DFT results

C₉H₁₄ClNO₆ (C2/c) | r2SCAN+rVV10 | energy above the hull (EAH): 127 meV atom⁻¹ | cohesive energy (E_coh): 4.63 eV atom⁻¹ | crystallographic density D_x: 1.61 g cm⁻³
Sc2NiRu (P4/mmm) | DFT-r2SCAN | nearest-neighbour bond length d(Sc–Ru): 2.74 Å | nearest-neighbour bond length d(Sc–Ni): 2.75 Å
Na₃Np₂PaSe₆ (C2/m) | DFT-HSE06 | calculated electronic band gap: 0.00 eV
F₃Mn (Pm3̄m) | r2SCAN+U | ε″ (interband, 3 eV): 0.03 | ε″ (interband, 5 eV): 0.06